Calculated properties

Calculations on the (101) surface of tetragonal YB2C2 in #127 (BC-terminated, with BC beneath) with r2SCAN yield a work function φ of 4.0 eV.